When an O atom (bonded to 4 In; 3.51 Å from the defect) at an O vacancy (charge 0; the missing O was bonded to 3 In and 1 Ga; nearest metals In at 1.5 Å, In at 2.1 Å, In at 2.4 Å, Ga at 2.8 Å and In at 3.7 Å) in amorphous InGaZnO4 (cooled at 270 K/ps) is calculated with HSE06 on r2SCAN geometries (remark: such values missed their lab check; a learned potential made the glass), the ¹⁷O quadrupole coupling constant (C_Q) is -2.26 MHz.